Calculated properties

Crystal, Space group, System, Functional, Remark, Result
Sr2PtZn, "P4/mmm, #123", -, GGA-PBEsol, -, polycrystalline shear wave velocity 1.762 km/s; Debye temperature from elastic wave velocities 198.1 K
GaAlAsSb, R3m, -1% biaxial strain in the (0001) plane, N12-SX, -, theoretical smallest valence-to-conduction band gap at the same k-point 0.283 eV
Ag2ZnGeTe2Se2, "P1, #1", -, PET-MAD-S 1.6 (machine-learned potential), -, formation enthalpy -0.31 eV atom⁻¹
HfNi6Ga, P4/mmm, -, r²SCAN, -, ρ(300 K) 18.3 μΩ cm
Cs2TeBr4I2, "C2/m, #12", -, PET-OMAD-S+D3(BJ) (machine-learned potential), -, formation enthalpy -1.32 eV atom⁻¹
KNa2BiBr6, "R3, #146", "(0001) in-plane biaxial strain of +1.6%, no out-of-plane cell relaxation", r²SCAN, -, lowest ω_opt(Γ) (< 0 if imaginary) 43.85 cm^-1
Ti5Pt3, "Im-3m, #229", -, PET-OMAD-S (machine-learned potential), -, compression modulus 168 GPa
TiV2RuN4, "P-3m1, #164", -, r²SCAN+SOC, -, theoretical band gap Eg 0.00 eV
Ta3Ti2W, "Cmmm, #65", -, r²SCAN, -, V/N 17.3 Å³ per atom
ordered CuIn0.5Al0.5S2, "I-42m, #121", -, r²SCAN+D3(BJ)-ATM, doubtful, mean clamped-ion dielectric constant 6.843; static refractive index n(0) averaged over directions 2.616
BaSrZnTeO6, "Cm, #8", -, r²SCAN, -, lowest ω_opt(Γ) (< 0 if imaginary) 17.69 cm^-1; mean clamped-ion dielectric constant 4.098; static refractive index n(0) averaged over directions 2.024
BaSr3N4Cl2, P1, -, r²SCAN, -, DOS within ~0.4 eV of EF 0.388 states/eV per atom; highest Gamma-point phonon wavenumber of the calculated cell 1270 cm^-1; enthalpy of mixing ΔH_mix from the C2/c end members Sr2N2Cl and Ba2N2Cl 8.203 meV per atom
CdSn2I6, "C2/m, #12", -, rVV10, -, unit-cell parameter a 15.92 Å; unit-cell parameter b 4.448 Å; lattice parameter c 10.39 Å; D_calc 5.141 g/cc; mean nearest-neighbour (NN) spacing 3.137 Å; conventional-cell β 102.5 °
BAl3N2As2, "Cm, #8", -, r²SCAN+D3(BJ), -, V/N 13.8 Å³ per atom
beta-tellurium trioxide, -, uniaxial strain ∥ [0001]: +1%, r²SCAN, -, static relative permittivity 12.8
Lu2CuAl3, P3m1, -, GGA-PBEsol, -, lowest ω_opt(Γ) (< 0 if imaginary) 95.14 cm^-1; basal-plane resistivity due to electron-phonon scattering at 300 K 24.30 μΩ cm; phonon-induced electrical resistivity in the c direction at 300 K 61.30 μΩ cm; electron-phonon coupling strength λ 0.318; mean free path le of conduction electrons at 300 K 7.864 nm